DFT results

With RPBE on r²SCAN geometries, we obtain for one impact of a neutral 25 eV Ne atom on pristine monoclinic HfO2(-111) (incident along the normal, aimed at a point 0.1 Å from the highest Hf atom, on a line that passes 1.69 Å from O at the top and 0.10 Å from Hf 0.9 Å below the top, slab at 0 K, at the moment of the greatest force on the projectile) (remark: not checked against measurements; one trajectory, not a mean) a PE vs. resting slab + distant projectile of 23.13 eV.
With r²SCAN on r²SCAN+rVV10 geometries, we obtain for a C atom (in CH3; bonded to 3 H, and to 3 Mo of the surface) of reacted AlMe3 (split into C2H6Al (on O) and CH3 (on Mo)) on Mo(110), with half a layer of O in threefold hollows (2×1) (coverage 0.89 per nm²) (remark: other products may be lower) a Bader atomic charge q(C) in the electronic ground state of -0.55 e, an atoms-in-molecules (AIM) charge on C with the core vacancy present and its charge counted of -1.25 e and a gain in QTAIM electron population of the adsorbate due to the core hole (exaggerates the charge transfer) of 0.56.
Calculations on Ge1 Sb3 Zr5 (P6_3/mcm) (cell and coordinates from the r²SCAN meta-GGA) with r²SCAN + SOC + Boltzmann transport with a constant relaxation time (remark: the same calculation in r2SCAN missed its lab check on Hall coefficients for a constant mean free path) yield an ordinary Hall effect (OHE) coefficient in a weak a-axis magnetic field at 295 K (negative for electrons) of -23.0 ×10⁻¹⁰ m³/C, an ordinary Hall coefficient R_0 in the low-field limit (T = 295 K, H ∥ c, negative for electrons) of -10.0 ×10⁻¹⁰ m³/C and a directionally averaged low-field Hall coefficient R_0 at T = 295 K of -18.7 ×10⁻¹⁰ m³/C.
With HSE06 (relaxed in HSE06), we obtain for an interstitial O2 molecule in amorphous In-Ga oxide (In:Ga = 3:1) (at a site beside a void where it rests at charge 0 as a triplet O2 molecule, with O bonded to no metal, and O bonded to no metal) (remark: a learned potential made the glass; not checked against measurements, and a related check on crystals missed; one site in one model) an effective correlation energy U_eff of 0.49 eV.
Calculations on an O atom (bonded to 1 In, 1 Ga and 2 Zn; 3.74 Å from the defect) at interstitial H (charge +1; as a hydroxyl; nearest metals Ga at 2.7 Å, In at 2.8 Å, In at 2.8 Å, In at 2.8 Å and Zn at 2.9 Å) in a-InGaZnO (In:Ga:Zn = 3:1:2) with r²SCAN (remark: not checked against measurements; a learned potential made the glass; includes a lasting rearrangement of the glass; without the cell's charged background, about 0.2 eV higher per unit of positive charge; with the core hole its sign may differ) yield a ΔE_B(O 1s, initial state) with respect to the pristine-film O average of -0.27 eV and an initial-state contribution to the O 1s binding energy shift, referenced to the same atom with no defect present of -0.11 eV.
With rev-vdW-DF2, we obtain for Al(dmap) adsorbed on Al/Ni-terminated NiAl(110) (dmap: 1-dimethylamino-2-propoxide) a net charge of the adsorbed species by Bader analysis of 0.94 e, a work function change upon adsorption at one adsorbate per 0.94 nm² of -1.71 eV and a highest harmonic wavenumber of the adsorbate of 3034 cm⁻¹.
With r²SCAN+rVV10//rev-vdW-DF2, we obtain for C2H5* dissociation into CH3* and CH2* on the Ni/Si-terminated NiSi(111) surface (remark: not checked against measurements) a surface reaction energy ΔE, each adsorbate in its own cell of -0.50 eV.
With rev-vdW-DF2, we obtain for NH3 adsorbed on the Ir(111) surface with 1.2 preadsorbed EtCp ligands per nm² (A = 1.61 nm²) a net charge of the adsorbed species by Bader analysis of 0.19 e, a change in surface work function after adsorption of -0.40 eV and a highest harmonic wavenumber of the adsorbate of 3426 cm⁻¹.
Calculations on the reaction O-SiHMe2* + H → O-SiHMe(CH2)* + H2 (hydrogen abstraction by a radical; following O-H* + SiH2Me2 → O-SiHMe2* + H2; the grafted Si is bonded to one O of the surface) on SiO2(101) (α-cristobalite, 4.9 single silanols/nm²) (simulation cell of area 1.63 nm²) with r²SCAN+rVV10 yield a H-H distance at the transition state (a bond that the reaction forms) of 0.92 Å, a TS bond length of the scissile C-H bond of 1.37 Å and a lower limit on ν_i of the TS imaginary mode of 1113 cm⁻¹.
With B3LYP-D4/C-PCM with 12 explicit outer waters, we obtain for [Zr(C2H6O7P2)(H2O)6]²⁺(aq) (square antiprismatic, singlet, ligand bound by 2 phosphoryl O, protonated at alcohol O and phosphoryl O ×2; ligand, in any protonation state: 1-hydroxyethane-1,1-diphosphonate) an average Zr–O(phosphoryl) bond length of 2.114 Å, a mean bond length ⟨Zr–O_w⟩ of 2.271 Å, a number of H-bonds donated to outer-shell waters of 10 and a number of hydrogen bonds donated to the solute by outer-shell water molecules of 4.
With optB88-vdW//rev-vdW-DF2, we obtain for N loss from TaNF3* to give TaF3* and N* on N-terminated ε-TaN(10-11) (remark: this method puts whole depositions too far uphill) a surface reaction energy ΔE, each adsorbate in its own cell of 0.89 eV.
With rev-vdW-DF2, we obtain for AlH2(CH2CHCH2)/IrAl(110) with mixed Al/Ir termination (remark: this method missed its lab check on binding energies; a bond is so stretched that an adsorbate may be little more than its pieces) a G_ads (harmonic), 10 Pa, 200 °C of -2.41 eV, a G_ads (harmonic), 10 Pa, 300 °C of -2.15 eV and a G_ads (harmonic), 10 Pa, 400 °C of -1.89 eV.
With rev-vdW-DF2, we obtain for formation of cyclo[C(CCH)CHCH(O)CHCH]* and H* from cyclo[C(CCH2)CHCH(O)CHCH]* on the Ru(10-11) facet (remark: not checked against measurements) a surface reaction energy ΔE, each adsorbate in its own cell of -0.39 eV.
With RPBE + transition-state theory with r²SCAN vibrations, we obtain for V vacancy in Al3V (I4/mmm) (D022 structure) (remark: the same calculation in r2SCAN missed its lab check on diffusion in compounds; uses lower magnetic states in which it wasn't relaxed) a log10 D_defect (cm²/s) at 300 °C, in-plane (⊥ c) of -30.2.
Calculations on the loss of OH from WCl3(OH) to give WCl3 in the gas phase with PBE0-D3(BJ)//ωB97X-D3(BJ) (remark: not checked against measurements) yield a bond dissociation energy (BDE) at 0 K of 4.09 eV.
Calculations on substitutional Si on the Ca site in alpha-calcium difluoride with G₀W₀@r²SCAN + r²SCAN relaxation energies (remark: the host's gap may be too narrow; not converged with the cell's size; not checked against measurements) yield an ε(+2/0) − E_v of 7.53 eV and an ε(0/-1) − E_v of 9.63 eV.
With transition-state theory on rev-vdW-DF2//r²SCAN+rVV10, we obtain for the reaction SiH2Cl2(g) → SiH2Cl* + Cl* (dissociative adsorption; SiH2Cl goes to the Ge atom and Cl to the Si atom) at the two atoms of one dimer (bare Si and bare Ge) on hydrogen-covered Si0.5Ge0.5 (001) surface with 2×1 periodicity, apart from the reaction site, with in-plane lattice constrained to silicon (ε = −2.0%) (surface supercell of 2.36 nm²) (remark: r2SCAN+rVV10 missed its lab check on barriers; a barrierless path may exist; one random arrangement of the alloy) a log10(rate/s⁻¹) per free site from the gas at 1 Torr, 400 °C of 1.4, a log10(rate/s⁻¹) per free site from the gas at 1 Torr, 600 °C of 1.4, a log10(rate/s⁻¹) per free site from the gas at 1 Torr, 800 °C of 1.4, a log10(rate/s⁻¹) per free site from the gas at 1 Torr, 1000 °C of 1.5, a log10 k (s⁻¹) for barrier crossing from the adsorbed state, 400 °C of 9.9 and a log10 k (s⁻¹) for barrier crossing from the adsorbed state, 600 °C of 10.3.
With r²SCAN, we obtain for host-network oxygen near the interface of a-InGaZn4O7 covered by a-Al2O3 (0.1 Å into the amorphous Al2O3 from interface 1, total charge +1, reaction: O-H → H on another O, sought towards the channel's middle) (remark: one path at one site in one model; not checked against measurements) a forward activation energy of 0.26 eV, an activation energy for the reverse reaction, E_a,r of 0.35 eV and a reaction energy, ΔE of -0.09 eV.
Calculations on the removal of one surface atom as Al(g) on O-adsorbed Al(100) (θ = 3.1 O/nm², initially adsorbate-free surface) (cell area 1.27 nm²) with RPBE//r²SCAN+rVV10 (remark: not checked against measurements; a rebuilt layer, which a real surface needn't reach; an upper bound) yield a lowest-energy removal cost among the sites examined, any ligands taken off the surface of 3.58 eV.
With r²SCAN, we obtain for substitutional Cd on the In site in bixbyite diindium trioxide (In site (6 × O, 2.13–2.23 Å), q = -1) an average Bader charge of 2 O atoms 2.2 Å from the defect center of -1.27 e, an average Bader charge of 4 O atoms 2.3 Å from the defect center of -1.27 e, an average Bader charge of 6 In atoms 3.4 Å from the defect center of 1.93 e and an average Bader charge of 3 In atoms 3.8 Å from the defect center of 1.93 e.
With RPBE//r²SCAN+rVV10, we obtain for a neutral O atom on N's site in clean GaN(10-10), strained by −3.0% in its plane (1.24 nm² cell) (remark: r2SCAN+rVV10 missed its lab check; the reference has a trapped carrier, so it depends on that one's depth) a surface segregation energy from the 6th atomic layer, negative if favorable of -1.68 eV and a ΔE_seg (L6 → L4), <0 favourable of -0.20 eV.
With LAK on r²SCAN geometries, we obtain for an O atom (bonded to 2 In and 3 Zn; 3.65 Å from the defect) at interstitial H (charge -1; as H on metal; nearest metals In at 1.8 Å, In at 2.0 Å, In at 3.3 Å, Zn at 3.4 Å and Ga at 3.4 Å) in low-density amorphous InGaZnO4 (5.53 g/cm³) (remark: such values missed their lab check; a learned potential made the glass; usually not the lowest form at this charge) a nuclear quadrupole coupling constant C_Q of ¹⁷O of -1.57 MHz.
With r²SCAN-D4//ωB97X-D3(BJ), we obtain for gaseous ReS2 (name: rhenium disulfide) (remark: not checked against measurements; a ground state's spin is unsure) an ionization energy (adiabatic) of 8.38 eV.
With rev-vdW-DF2 on r²SCAN+rVV10 geometries, we obtain for single Au adatom on free-standing pristine graphene (remark: not checked against measurements) an activation energy for penetration of the sheet from the site where it lands of 10.06 eV.